Computed values

- Ti3N4 (Cmmm), (010) surface: r2SCAN WF 5.2 eV
- trigonal Tc3ReO (P-3m1, No. 164), (0001) surface: r2SCAN WF 7.3 eV
- tetragonal Ga3NiYCa (I-4m2, No. 119), (001) surface, spin polarization neglected: r2SCAN WF 2.5 eV
- HfCu (P4/nmm), (110) surface: PBEsol WF 4.3 eV
- trigonal Sn2Hf4C3 (P-3m1, No. 164), (0001) surface: r2SCAN WF 5.2 eV
- monoclinic AcTe3 (P2_1/m, No. 11), (102) surface: r2SCAN+rVV10 WF 5.5 eV
- EuPt2Si2 (I4/mmm), (103) surface: r2SCAN WF 3.8 eV
- Hf3Ta2Si3B (P63/mcm), (21-30) surface: r2SCAN WF 4.5 eV